First-principles data

crystal & space group & system & method & remark & Fermi contact term for ⁶⁹Ga [MHz] & anisotropic part (A∥ − a$_{iso}$)/2 of the ⁶⁹Ga hyperfine interaction [MHz] \\
\hline
wurtzite gallium nitride & No. 186 & B$_\text{Ga}$-N$_\text{i}$ associate, charge +2, spin 1/2, about Cs symmetry, nucleus: Ga with 4 N at 1.91 to 2.00 Å, 2.78 Å from the atom with the most spin, mean of 4 alike & HSE06 & the isotropic part lacks core polarization & 92.8 & 12.1 \\